When the (1 0 0) surface plane of Ca4HfN4 (P-1, no. 2) is calculated with r²SCAN, the surface energy is 1.18 J/m².

We ran r²SCAN on the (10-1) surface of K2B2Se7 (C2/c) and found that its surface energy is 0.15 J/m².

We ran r2SCAN+rVV10 on the (0 1 0) surface plane of Cu2SeSnTe2 (Imm2, no. 44) and found that its surface energy is 0.42 J/m².

When the (10-10) surface of LaSeF (P63/mmc) is calculated with r²SCAN, the surface energy is 0.61 J/m².

We ran r²SCAN on the (1 1 -1) surface plane of Ir7N16Ni (P1, no. 1) (no spin) and found that its surface energy is 1.24 J/m².

We ran r2SCAN+rVV10 on the (102) surface of Tl2CdBr2Cl2 (Ama2) and found that its surface energy is 0.30 J/m².

When the (1 0 1) surface plane of ordered Cu2Cd0.5Zn0.5SnS4 (P-42m, no. 111) is calculated with r²SCAN, the surface energy is 0.61 J/m².

When the (130) surface of Hg8Cd7PdO16 (C2/m) is calculated with r²SCAN, the surface energy is 0.47 J/m².

When the (1 0 0) surface plane of Si4Y5 (Pnma, no. 62) is calculated with r²SCAN, the surface energy is 1.07 J/m².

We ran r²SCAN on the (210) surface of Y3AlN (Pm-3m) and found that its surface energy is 1.53 J/m².

When the (211) surface of Au7Hg (Fm-3m) is calculated with r2SCAN+rVV10, the surface energy is 1.18 J/m².

We ran r2SCAN+U on the (11-20) surface plane of La3Mn2O14Sb3 (R-3m, no. 166) (remark: may be polar) and found that its surface energy is 1.17 J/m².

We ran r²SCAN on the (1 0 0) surface plane of AgSb3Sn2 (Cc, no. 9) and found that its surface energy is 0.47 J/m².

When the (105) surface of AgZnGaS3 (I-42d) is calculated with r²SCAN, the surface energy is 0.49 J/m².

When the (1 1 1) surface plane of Al3TaTi4 (I4/mcm, no. 140) is calculated with r²SCAN, the surface energy is 2.04 J/m².

When the (1 0 1) surface plane of Fe7Mn6 (P-1, no. 2) is calculated with r²SCAN, the surface energy is 2.09 J/m².